DFT results

According to a model fitted to full electron-phonon transport (PBEsol, on bands fitted to HSE06's, with spin-orbit coupling), WB2Se3S in P3m1 (carriers: holes) has a peak directionally averaged thermoelectric power factor for holes, predicted by a model fit to full matrix elements of 67 μW/(cm K²).
According to a model fitted to full electron-phonon transport (PBEsol, on bands fitted to HSE06's, with spin-orbit coupling), CsAuS in Cmcm (carriers: holes) has a peak directionally averaged thermoelectric power factor for holes, predicted by a model fit to full matrix elements of 2.9 μW/(cm K²).